Simulation summary

Within RPBE, Ru at the Σ17 (410)[001] symmetric tilt grain boundary in fcc Cu (one solute atom per 0.79 nm²) (remark: only its sign in r2SCAN was checked against measurements) is found to have a Rice-Wang ΔW_sep per solute, most favorable free-surface site on either side of the fracture (< 0 embrittling) of 0.01 eV.

Si-terminated CoSi2(111)/Si-terminated 3C-SiC(111) coincidence interface with Mn on the Co site (one solute atom per 1.10 nm², matched at 9:13 surface cells, rotated by 13.9°, SiC strained by 1.5% and 1.5%) was studied in DFT-r2SCAN (remark: this method missed its lab check; an idealized interface, with no sites tried inside the SiC; includes a transfer of charge that parted faces wouldn't have), where its Rice-Wang embrittlement energy per solute atom, signed negative for embrittlers and positive for cohesion enhancers, solute ending up on the SiC fracture surface equals 0.48 eV and its ΔW_sep (solute on the SiC fracture surface) equals 0.07 J/m².